Formula, Case, Functional, Remark, "Adsorption energy for molecular (undissociated) adsorption, negative if favourable [eV]"
amorphous SiO2 with 4.1 OH per 100 Å² of surface, "MoO2Cl2 adsorbed on a full inhibitor layer of acetylacetone (enol) (bound by Hacac → C5H7O2* + H*; 0.7 per nm²), simulation cell cross-section 1.45 nm²", r2SCAN+rVV10, not checked against measurements; one patch of a glass that a learned potential made; the slab has a lower form, -0.93